Calculated properties

| Compound | Symmetry | System | Method | γ<sub>surf</sub> [J m-2] |
|---|---|---|---|---|
| Cd2SnO4 | Pbam | (101) surface | DFT (r2SCAN) | 1.12 |
| (011)-oriented CsAsSe<sub>2</sub> surface | P2<sub>1</sub>/c, no. 14 | - | DFT (r2SCAN) | 0.18 |
| barium zinc selenide Ba<sub>2</sub>ZnSe<sub>3</sub> | Pnma, no. 62 | (101) face | r2SCAN+rVV10 | 0.61 |
| calcium osmium germanide Ca<sub>3</sub>Os<sub>4</sub>Ge<sub>4</sub> | I-43m, no. 217 | (100) face | DFT (r2SCAN) | 1.68 |